{"formula": "α-cristobalite SiO2(101) with 4.9 single silanols per nm²", "case": "band of the Si-O stretch of OH bonded to Si (mixed with the bend of OH bonded to Si; motion of the slab's own bonds; the 2nd highest in wavenumber of 3 such; one mode per cell) at the reacting site after the step O-HfBr3* + H → O-HfBr2* + HBr (earlier: HfBr4 binds at O-H and loses Br as HBr), 1.6 nm² cell", "xc": "rev-vdW-DF2", "remark": "such values missed their lab check in r2SCAN+rVV10; the product may have lower forms", "vibrational frequency in the harmonic approximation [cm-1]": 896}
{"formula": "amorphous Si3N4 with 4.3 NH2/nm² and 4.3 NH/nm²", "case": "gain peak (mostly the scissor of NH2 bonded to Si) in the infrared difference spectrum (after less before, reacting groups only, field normal to the surface, 20 cm-1 line width) of the step N-H* + HfCl4 → N-HfCl3* + HCl, cell covering 1.2 square nanometres", "xc": "r2SCAN+rVV10", "remark": "such values missed their lab check in r2SCAN+rVV10; one small patch, and a learned potential made the glass; the product may have lower forms", "vibrational frequency in the harmonic approximation [cm-1]": 1538}